Ba2CuSi2O7 (C2/c)
functional: r²SCAN+U
total magnetic moment per atom: 0.0 μB/atom

Ga3 In2 Sn2 (P-1, no. 2)
functional: r2SCAN
volume-normalized absorption cross section of a small nanosphere in water (400–700 nm): 6.9 μm²/μm³
volume-normalized absorption cross section of a small nanosphere in water (700–1350 nm): 1.8 μm²/μm³

Li7 Mo1 O6 (P1, no. 1)
functional: r²SCAN+U
closest Li–O contact distance: 1.84 Å
closest Mo–O contact distance: 1.91 Å

Eu1 I4 Sn1 (C2/m, no. 12)
functional: r²SCAN+rVV10
atomic volume: 42 A^3/atom

Al1 In1 Pd2 (P4/mmm, no. 123)
functional: r2SCAN
closest Pd–Al contact distance: 2.62 Å
closest Pd–In contact distance: 2.89 Å

O11 Tb2 Te4 (C2/c, no. 15)
functional: r²SCAN shifted to the HSE06 gap
long-wavelength index of refraction: 2.08
high-frequency dielectric constant ε∞: 4.33
refractive index at 589 nm: 2.14
optical anisotropy Δn in the long-wavelength limit: 0.232
optical birefringence at 589 nm: 0.259
Abbe number: 27

Ag1 Ga1 O5 Se1 (C2/c, no. 15)
functional: r²SCAN shifted to the HSE06 gap
computed E_onset − Eg: 0.77 eV
direct absorption edge (α = 10 μm⁻¹): 4.69 eV
absorption coefficient at 589 nm from direct transitions: 0.00 per μm
maximum theoretical PV efficiency for a 0.5-micrometer-thick absorber (direct absorption only): 3.2 %

Ga6 La1 Mg1 (Pmm2, no. 25)
functional: r2SCAN
free-carrier plasma energy without interband screening: 4.94 eV
smallest principal Drude plasma energy ħω_p: 4.77 eV
energy of the lowest plasmon mode: 13.26 eV
−ε′/ε″ (633 nm): 0.63
solar absorptance of an opaque sample: 25 %
VLT (10 nm film): 14 %